| Compound | Case | Method | Remark | ⁴⁷Ti anisotropic hyperfine coupling b (A∥ = a + 2b) [MHz] |
|---|---|---|---|---|
| beta-trisilicon tetranitride | titanium–vacancy complex (Ti_Si–V_N), charge -2, spin 1/2, on the N site with 3 Si at a mean 1.74 Å, about Cs symmetry, nucleus: Ti with 3 N at 2.00 to 2.02 Å, part of the defect and with the most spin | r²SCAN on HSE06 geometries | transition-metal guests' couplings missed their lab check; the orbital term is left out, and may be large; in a test radical the isotropic part was over 25% off the all-electron value | -9.74 |
| rutile titanium(IV) oxide | fluorine substitutional on oxygen, charge 0, spin 1/2, about Cs symmetry, nucleus: Ti with 6 O at 1.92 to 2.00 Å, 3.5 Å from the atom with the most spin | r²SCAN on HSE06 geometries | hardly checked against measurements for such a metal; the orbital term is left out, and may be large; in a test radical the isotropic part was over 25% off the all-electron value | -0.56 |
| monoclinic hafnium(IV) oxide | titanium in an interstitial position, charge +1, spin 1/2, about Ci symmetry, nucleus: Ti with 6 O at 2.02 to 2.52 Å and 2 Hf at 2.51 Å, part of the defect and with the most spin | r²SCAN on HSE06 geometries | transition-metal guests' couplings missed their lab check; the orbital term is left out, and may be large; in a test radical the isotropic part was over 25% off the all-electron value | -7.07 |